DFT results

Cu_Sn defect in a free-standing 1T-SnS2 monolayer
functional: r2SCAN+rVV10
remark: the same atoms are lower as another defect; such values missed their lab check
(+2/+1) double donor level above the valence band: -0.35 eV
(+2/+1) double donor level below the conduction band: 2.31 eV
vacuum-aligned ε(+2/+1): -7.47 eV
(+1/0) donor level above the valence band: 0.40 eV
(+1/0) donor level below the conduction band: 1.55 eV
vacuum-aligned ε(+1/0): -6.71 eV